First-principles data

[HSE06 ΔSCF on r²SCAN+rVV10 geometries] pristine monoclinic HfO2(001), surface Hf atom (bonded to 5 O, and to O of the adsorbate; 1.3 Å below the adsorbate-free surface's top heavy atom) beside intact adsorbed Mo(CO)6, coverage 0.95 per nm² (remark: its lab check passed, but had no case like this; the surface is metastable, as it has a lower form; its calibration, in a metal, may not carry over; a bond of the surface opens; less sure for a transition metal in a compound): Hf 4f7/2 binding energy (referenced to the vacuum level of the adsorbate-free surface, calibrated to one measured line) = 22.02 eV